DFT results

| formula | symmetry | system | method | remark | result |
|---|---|---|---|---|---|
| CuGeAsSe | R3m, #160 | (11-20) facet, film thickness 5.9 Å | BEEF-vdW | doubtful: it includes the strain energy of another functional's geometry | surface formation energy 0.51 J m-2 |
| Ba2ThCu2Se5 | C2/m | - | SevenNet-0 (machine-learned potential) | - | volume per atom 27.2 A^3/atom |